Crystal; Symmetry; System; Functional; Remark; Result
SnRhMg2; P6_3/mmc; -; r2SCAN+rVV10; doubtful; DOS within ~0.4 eV of EF 0.352 states/eV per atom
Mg3Sc12Zr; P4/mmm; La substituting for Sc (site 2 of 5), 1 in 24; DFT-HSE06; -; DOS within ~0.4 eV of EF 1.018 states/eV per atom
IrZr6Te2; P-62m; -; DFT-PBEsol; -; DOS within ~0.4 eV of EF 0.703 states/eV per atom
NiFe15; Pm-3m; Co atom occupying a Fe lattice site (site 4 of 4), site fraction 1/30; DFT-r2SCAN; -; "DOS within ~0.4 eV of EF 0.610 states/eV per atom; degree of spin polarisation around EF -53.86 %; M_tot per cell 80.61 μ_B; maximum local spin moment 2.847 μ_B"
cubic CdMn7O12; -; neutral Cd-on-Mn antisite (6-fold site), 40 atoms/cell; DFT-HSE06; -; "DOS within ~0.4 eV of EF 0.049 states/eV per atom; degree of spin polarisation around EF 100 %; M_tot per cell 49 μ_B; maximum local spin moment 3.578 μ_B"
Mn3Cr3Te8; R-3m; P atom occupying a Te lattice site (next to 3 Cr and 1 Mn), site fraction 1/16; DFT-PBEsol; -; "DOS within ~0.4 eV of EF 0.662 states/eV per atom; degree of spin polarisation around EF -20.44 %; M_tot per cell 43.84 μ_B; maximum local spin moment 4.031 μ_B"
BiGaPt5; P4/mmm; Ag atom occupying a Bi lattice site, site fraction 1/4; DFT-r2SCAN; -; DOS within ~0.4 eV of EF 0.500 states/eV per atom
TiWNi2Si2; P21/m; Al substituting for Ni (site 2 of 2), 1 in 8; DFT-HSE06; -; DOS within ~0.4 eV of EF 0.381 states/eV per atom